{"formula": "GaN", "case": "substitutional O on the N site neighboring a Ga monovacancy, charge +1, spin 3/2, about Cs symmetry, nucleus: N with 3 Ga at 1.93 to 1.94 Å, with the most spin, mean of 3 alike", "xc": "HSE06", "remark": "a state with opposed spins is lower; the ground state is unsure", "isotropic ¹⁴N hyperfine coupling a [MHz]": 11.2, "axial ¹⁴N hyperfine coupling b (A∥ = a + 2b) [MHz]": 13.1, "quadrupole coupling eQVzz/h of ¹⁴N [MHz]": 4.50, "field-gradient asymmetry η": 0.02, "net spin on the atom (in its Voronoi cell) [electrons]": 0.879, "net s spin on the atom (in its PAW sphere) [electrons]": 0.023}
{"formula": "the reaction TiBr4* + AlH3* → AlH3Br* + TiBr3* on Al-terminated Al3Ti(110)", "xc": "rev-vdW-DF2", "remark": "the program warned about an electronic state", "Ti-Br distance in the transition state (breaking bond) [Å]": 3.24, "Br-Al distance in the transition state (forming bond) [Å]": 2.60, "magnitude of the transition state's imaginary frequency (rigid slab) [cm-1]": 44, "net Bader charge on the adsorbate in the transition state [e]": -2.70, "zero-point correction to the forward barrier [eV]": -0.02}
{"formula": "NiAl", "sg": "Pm-3m, No. 221", "case": "1/2[1-11](110) slip", "xc": "RPBE on r2SCAN geometries", "remark": "not checked against measurements", "unstable stacking fault energy (relaxed only along the normal) [mJ/m²]": 778, "fault energy after the whole slip (relaxed only along the normal) [mJ/m²]": 690}
{"formula": "ordered In0.75Al0.25As", "sg": "P-43m, No. 215", "case": "substitutional F on the As site, ordered alloy, elemental reference states for all atomic chemical potentials", "xc": "rev-vdW-DF2 with HSE06 band edges", "remark": "not checked against measurements", "formation energy with Fermi level in mid gap [eV]": -2.53, "most stable charge with Fermi level in mid gap [e]": 0.00}